PS2F in Pnna, #52 / r²SCAN+rVV10 / effective mass of electrons 1.10 m0
SiP2O7 in P63/m / r2SCAN / effective mass of electrons 0.53 m0
Pb2CuO2Cl2 in I4/mmm, #139 / r²SCAN+rVV10 / effective mass of electrons 1.30 m0
BaTa2O6 in C2/m, #12 / r2SCAN / effective mass of electrons 1.20 m0
NiPdPt2O6 in Cmmm, #65 / r²SCAN+U / effective mass of electrons 1.90 m0
K2GeO2S in C2/m / r2SCAN / effective mass of electrons 0.47 m0
MnWO4 in P2/c, #13 / r²SCAN+U / effective mass of electrons 3.80 m0
MgCoGe2O6 in P2_1/c, #14 / r²SCAN+U / effective mass of electrons 0.39 m0
C13H9Cl2N5 in P-1, #2 / r²SCAN+rVV10 / effective mass of electrons 5.70 m0
C2H2O4·2H2O in P2_1/c, #14 / r²SCAN+rVV10 / effective mass of electrons 4.00 m0
Li2MgUS4 in P2/m, #10 / r2SCAN / effective mass of electrons 3.10 m0
Cu2CrS4 in I-42m / r²SCAN+rVV10 / effective mass of electrons 2.20 m0
Cs2Tl2MgBr6 in C2/m, #12 / r²SCAN+rVV10 / effective mass of electrons 0.71 m0
MgHg3Te4 in I-42m / r²SCAN+rVV10 / effective mass of electrons 0.05 m0
Mn6O7F5 in P1, #1 / r²SCAN+U / effective mass of electrons 1.30 m0
BaHfOS2 in P4/mmm, #123 / r2SCAN / effective mass of electrons 0.31 m0
Na4Y3MoO8 in R-3m, #166 / r²SCAN+U / effective mass of electrons 1.30 m0
Ba4Ta2WO12 in R3m, #160 / r2SCAN / effective mass of electrons 1.60 m0
LiCdF4 in P-1, #2 / r2SCAN / effective mass of electrons 9.20 m0
Mg14ZnMnO16 in P4/mmm / r²SCAN+U / effective mass of electrons 0.37 m0
MgCo5MnO12 in P1, #1 / r²SCAN+U+rVV10 / effective mass of electrons 5.60 m0
DyNiSb in F-43m / r2SCAN / effective mass of electrons 0.66 m0
NaMgBr3 in P-6c2, #188 / r²SCAN+rVV10 / effective mass of electrons 0.32 m0
BaPb2S3 in Immm / r²SCAN+rVV10 / effective mass of electrons 0.33 m0